DFT results

We ran r²SCAN+rVV10 on PO2 [#62] and found that its modulus of rigidity (G) is 37.9 GPa and its elastic modulus (E) is 90.2 GPa.
When In3B4 [P-3m1] is calculated with DFT (r2SCAN), the average volume per atom is 16.0 Å^3/atom.
When SnSb2O7 [#52] is calculated with r²SCAN+rVV10, the ρ is 6.77 g/cm3, the formation energy with respect to competing phases is 47 meV per atom and the crystal binding energy relative to isolated atoms is 4.48 eV/atom.
When Pa2La2O7 [#227] is calculated with DFT (r2SCAN), the modulus of rigidity (G) is 75 GPa and the elastic modulus (E) is 195 GPa.
We ran DFT (r2SCAN) on Mg3Zn2O5 [Immm] and found that its net magnetization is 0.00 μ_B/atom.
When CuSrO [#129] is calculated with DFT (r2SCAN), the enthalpy of formation is -1.80 eV/atom.
We ran DFT (r2SCAN) on Cr5Mg2C3 [#139] and found that its net magnetization is 0.00 μ_B/atom.
When Co2YLuC2 [#115] is calculated with DFT (r2SCAN), the ρ is 7.61 g/cm3, the formation energy with respect to competing phases is 2 meV per atom, the crystal binding energy relative to isolated atoms is 5.90 eV/atom and the N(EF) is 0.50 per eV per atom.